Computed values

Formula; Theory; Remark; Static dielectric constant
amorphous 65Al2O3·21La2O3·14B2O3; r²SCAN; a learned potential made the glass; 12.1
amorphous 48.1HfO2·42.6ZrO2·9.3Sc2O3; r²SCAN; a learned potential made the glass; 20.2
amorphous In41Sn39Si20 oxide; r²SCAN; a learned potential made the glass; 13.0
amorphous 50SiO2·19Nb2O5·31GeO2; r²SCAN; a learned potential made the glass; 7.29
amorphous 65.8ZnO·14.6Ga2O3·12In2O3·7.6ZrO2; r²SCAN; a learned potential made the glass; 14.5
amorphous 40.8Al2O3·32.4HfO2·26.8TiO2; r²SCAN; a learned potential made the glass; 14.7
amorphous Zr61Hf20Y19 oxide; r²SCAN; a learned potential made the glass; 23.5
amorphous Ge7W5Te88 oxide; r²SCAN; a learned potential made the glass; 22.9
amorphous 27.4In2O3·38.2ZnO·17.8GeO2·16.6SnO2; r²SCAN; a learned potential made the glass; 13.6
amorphous 65.5HfO2·14.9Al2O3·19.5ZrO2; r²SCAN; a learned potential made the glass; 18.5
amorphous 67La2O3·16.5Y2O3·16.5BaO; r²SCAN; a learned potential made the glass; 23.6
amorphous 48.1Ta2O5·31.1SiO2·20.7HfO2; r²SCAN; a learned potential made the glass; 13.8
amorphous Si0.7La0.16Al0.14O0.426N0.949; r²SCAN; a learned potential made the glass; 11.6
amorphous 55HfO2·26ZrO2·19TiO2; r²SCAN; a learned potential made the glass; 22.0
amorphous Ta76Si24 oxide; r²SCAN; a learned potential made the glass; 12.9
amorphous 51ZrO2·49SiO2; r²SCAN; a learned potential made the glass; 11.3
amorphous 51.5Al2O3·33.3MgO·15.2SiO2; r²SCAN; a learned potential made the glass; 8.32
amorphous 91.2HfO2·3.6Ta2O5·5.2SiO2; r²SCAN; a learned potential made the glass; 18.7
amorphous 53.8B2O3·36.9SiO2·9.2SrO; r²SCAN; a learned potential made the glass; 4.24
amorphous 71Ta2O5·29Y2O3; r²SCAN; a learned potential made the glass; 18.4
amorphous 72.4ZnO·14.9In2O3·12.6SnO2; r²SCAN; a learned potential made the glass; 14.9
glassy Si₂₆.₁Al₆.₄Mg₅.₆B₄.₇O₂₂.₉N₃₄.₃; r²SCAN; a learned potential made the glass; 7.68
amorphous 70ZrO2·30SrO; r²SCAN; a learned potential made the glass; 20.0
amorphous SiO2; r²SCAN; a learned potential made the glass; 3.71